Calculations on the reaction MoO2Br2 → MoO2Br* + Br* on hydroxylated monoclinic ZrO2(-111), with 4.5 bridging OH per nm² (1.33 nm² cell) with HSE06-D3(BJ)//r²SCAN+rVV10 (remark: r2SCAN+rVV10 missed its lab check on barriers; an approximate top, which may be no true saddle; an unconfirmed saddle) yield an energy of the transition state with respect to the separated reactants of -2.94 eV.

With DD-RSH-CAM, we obtain for titanium in an interstitial position in HZO (HfZrO₄) in P2₁, #4 (chemically ordered alloy) (remark: a lower state may be missing; less sure for a partly filled d or f shell; this method missed its lab check) a (+3/+2) thermodynamic transition level above the valence band edge of 4.26 eV, a (+3/+2) thermodynamic transition level below the conduction band edge of 2.48 eV, a (+2/+1) thermodynamic transition level above the valence band edge of 5.08 eV, a (+2/+1) thermodynamic transition level below the conduction band edge of 1.66 eV, a (+1/0) thermodynamic transition level above the valence band edge of 5.34 eV and a (+1/0) thermodynamic transition level below the conduction band edge of 1.40 eV.